DFT results

| compound | system | method | energy of mixing from SnGeSe2 and SnGeTe2 as such sheets [meV/atom] |
|---|---|---|---|
| Sn₂Ge₂Te₃Se | nanosheet | GGA-PBE | 15.03 |